| formula | space group | case | functional | remark | result |
|---|---|---|---|---|---|
| LaY5Sb6 | C2/m | +4.5% shear strain between [100] and [010] | DFT-HSE06 | - | density of states within about 0.4 eV of the Fermi level 0.102 states/eV per atom |
| C3Mo5 | No. 140 | at 4 gigapascals | DFT-r2SCAN | - | density of states within about 0.4 eV of the Fermi level 0.541 states/eV per atom |
| Ba7Bi2O2Sc | No. 139 | - | DFT-PBEsol | - | density of states within about 0.4 eV of the Fermi level 0.842 states/eV per atom |
| InNb3O9 | No. 183 | using the W3InO9 cell parameters | DFT-PBEsol | - | density of states within about 0.4 eV of the Fermi level 0.467 states/eV per atom |
| Ag3Au3In5Pt | No. 156 | - | DFT-HSE06 | - | density of states within about 0.4 eV of the Fermi level 0.327 states/eV per atom |
| NbMoO5 | Pmma | - | DFT-r2SCAN | - | density of states within about 0.4 eV of the Fermi level 0.275 states/eV per atom |
| As4La3P2Y3 | No. 5 | ε = +3% along [010], all other strain components zero | DFT-r2SCAN | - | density of states within about 0.4 eV of the Fermi level 0.080 states/eV per atom; energy relative to the unstrained cell 9.939 meV/atom; uniaxial stress, positive in tension 3.932 GPa |
| InSb4Se7 | No. 164 | using the InSb4Te7 cell parameters | DFT-HSE06 | - | density of states within about 0.4 eV of the Fermi level 0.220 states/eV per atom |
| Sn3U | No. 123 | - | DFT-HSE06 | - | density of states within about 0.4 eV of the Fermi level 0.438 states/eV per atom; largest spin moment on one atom 2.509 μB |
| MoNb10 | No. 12 | - | DFT-HSE06 | - | density of states within about 0.4 eV of the Fermi level 1.002 states/eV per atom |
| Ce2Zn17 | No. 166 | - | DFT (LDA) | - | density of states within about 0.4 eV of the Fermi level 1.082 states/eV per atom; spin polarisation near the Fermi level 43.61 %; largest spin moment on one atom 0.561 μB |
| C14 Laves phase Cr2Ti | - | at 9 gigapascals | vdW-DF3-opt1 | - | density of states within about 0.4 eV of the Fermi level 0.756 states/eV per atom |
| S8TaV2W | No. 25 | AFM stacking of FM (010) layers | rev-vdW-DF2 | - | density of states within about 0.4 eV of the Fermi level 0.551 states/eV per atom; spin polarisation near the Fermi level -3.44 %; largest spin moment on one atom 0.713 μB; energy relative to the ferromagnetic start 0.01 meV per V atom |
| C6Mo2Si3Ti | No. 156 | - | DFT-r2SCAN | doubtful: the average over energy may be far from the value at the Fermi level itself, and can even change the other way | density of states within about 0.4 eV of the Fermi level 0.375 states/eV per atom |
| AuIn2 | No. 62 | -0.8% (100) biaxial strain | DFT-PBEsol | - | density of states within about 0.4 eV of the Fermi level 0.371 states/eV per atom; energy relative to the unstrained cell 1.270 meV/atom; mean in-plane stress, positive in tension -0.917 GPa |
| Bi3La4Te | No. 47 | - | MS-PBEl | - | density of states within about 0.4 eV of the Fermi level 0.346 states/eV per atom |
| AuBa2O6Y | No. 123 | ordered P4/mmm structure with 67% unlike-atom pairs | DFT-HSE06 | doubtful | density of states within about 0.4 eV of the Fermi level 0.395 states/eV per atom |
| ordered Ti0.8Zr0.2Se2 | No. 164 | - | TM | - | density of states within about 0.4 eV of the Fermi level 0.328 states/eV per atom |
| Hf2WSi3C6 | P3m1 | - | DFT-HSE06 | - | density of states within about 0.4 eV of the Fermi level 0.141 states/eV per atom |
| BaBiO3 | Pm-3m | at 4.5 GPa | DFT-r2SCAN | doubtful: the cells may differ in a second way, such as a distortion that only some of them made, so their differences needn't come from the stated change | density of states within about 0.4 eV of the Fermi level 0.130 states/eV per atom |
| Pd3Te8 | No. 148 | uniaxial [0001] strain of +2.4% | DFT-PBEsol | - | density of states within about 0.4 eV of the Fermi level 0.506 states/eV per atom; energy relative to the unstrained cell 3.869 meV/atom; uniaxial stress, positive in tension 1.916 GPa |
| Mo5Ta6W | No. 71 | - | DFT-HSE06 | - | density of states within about 0.4 eV of the Fermi level 0.648 states/eV per atom |
| ordered MgTe0.25Se0.25S2.5 | No. 2 | at 3 gigapascals | DFT-HSE06 | - | density of states within about 0.4 eV of the Fermi level 0.125 states/eV per atom |
| Co4Ge2LaSc3Si2 | No. 107 | -3% biaxial strain in (001), no Poisson relaxation | DFT-r2SCAN | - | density of states within about 0.4 eV of the Fermi level 0.539 states/eV per atom; energy relative to the unstrained cell 25.37 meV/atom; mean in-plane stress, positive in tension -8.863 GPa |
| BiS4Tl2Y | No. 2 | - | DFT-r2SCAN | - | density of states within about 0.4 eV of the Fermi level 0.281 states/eV per atom |
| Ca2In | No. 62 | - | DFT-PBEsol | - | density of states within about 0.4 eV of the Fermi level 0.795 states/eV per atom |
| NiPtSi2 | No. 6 | +1.6% biaxial strain in (001), no Poisson relaxation | LAK | - | density of states within about 0.4 eV of the Fermi level 0.272 states/eV per atom |
| Ge2IrNi3 | No. 156 | - | DFT-r2SCAN | - | density of states within about 0.4 eV of the Fermi level 0.577 states/eV per atom |
| aluminum arsenide (AlAs) | No. 139 | - | DFT-HSE06 | - | density of states within about 0.4 eV of the Fermi level 0.272 states/eV per atom |
| MnNi3Ga2 | P-3m1 | spins 120° spiral | AM05 | - | density of states within about 0.4 eV of the Fermi level 0.632 states/eV per atom; largest spin moment on one atom 3.263 μB |
| CdCrPt2 | No. 123 | ε = +2.4% along [110], all other strain components zero | DFT-PBEsol | - | density of states within about 0.4 eV of the Fermi level 0.729 states/eV per atom; largest spin moment on one atom 2.194 μB; energy relative to the unstrained cell 7.206 meV/atom; uniaxial stress, positive in tension 6.144 GPa |
| PdPt3Si4 | No. 2 | uniaxial [100] strain of -1.5% | DFT-r2SCAN | - | density of states within about 0.4 eV of the Fermi level 0.234 states/eV per atom; energy relative to the unstrained cell 2.109 meV/atom; uniaxial stress, positive in tension -2.990 GPa |